Task: estimate the r2SCAN ΔSCF result for a Ti atom (bonded to 2 N at 1.86 Å and 2 O at 1.87 Å; 1.8 Å from the defect's centre; 0.9 Å outside the electrode's outer plane) at a Ti vacancy (in the electrode's outer plane) in a stack of monoclinic HfO2(010) between TiN(001) electrodes with 3.7 more O per nm² (remark: atoms' shifts narrowly missed their lab check; one small model of the interface; includes a wider rearrangement of the stack; atoms move off their sites).
Answer: Ti 2p core-level shift (CLS) referenced to the same atom in the defect-free cell 0.24 eV

Task: estimate the r2SCAN ΔSCF result for the (F_{C} + Ti_{Si}) complex in 4H-SiC (4H polytype, charge +3, on the C site with 4 Si at 1.88 to 1.90 Å and the Si site with 4 C at 1.88 to 1.89 Å, atom: Ti with 3 C at 1.96 to 2.00 Å and 1 F at 2.02 Å, part of the defect) (remark: such values missed their lab check, which had only other elements).
Answer: Ti 2p binding energy minus that of titanium substituting for silicon in charge state 0 1.78 eV, initial-state contribution to the Ti 2p core-level shift relative to substitutional Ti on the Si site in charge state 0 1.98 eV and core-hole screening contribution to the Ti 2p binding-energy shift with respect to substitutional Ti_Si with charge 0 -0.20 eV